| Crystal | System | Theory | Remark | Direct multiphonon capture cross-section at 300 K (electron capture at charge +1) [cm²] | Direct multiphonon capture cross-section at 150 K (electron capture at charge +1) [cm²] | Direct multiphonon capture cross-section at 450 K (electron capture at charge +1) [cm²] | Direct multiphonon capture coefficient at 300 K (electron capture at charge +1) [cm³/s] | Activation energy of the capture cross-section near 300 K (electron capture at charge +1) [eV] |
|---|---|---|---|---|---|---|---|---|
| sapphire (aluminium oxide) | point defect Ta_i, total spin moment of 2 μB in the +1 charge state and 1 μB in the 0 charge state | HSE06 + one-dimensional multiphonon theory | other routes probably dominate; such values missed their lab check badly, and real capture can be far faster | 4.2e-15 | 8.5e-15 | 2.6e-15 | 7.8e-08 | -0.03 |